Calculated properties

r2SCAN ΔSCF gives substitutional Sn on the Ga site neighboring substitutional N on the As site (Sn_Ga–N_As) in GaAs (charge -1, atom: Sn with 3 As at 2.70 to 2.71 Å and 1 N at 2.80 Å, part of the defect) (remark: such values missed their lab check, which had only other elements; one k-point can split like atoms by about 0.3 eV) a Sn 3d XPS chemical shift vs. Sn on the Ga site (q = +1) of -1.53 eV, an initial-state Sn 3d binding-energy shift with respect to the Sn_Ga defect with charge +1 of -1.55 eV and a final-state screening term in ΔEB(Sn 3d) relative to Sn_Ga(q = +1) of 0.02 eV.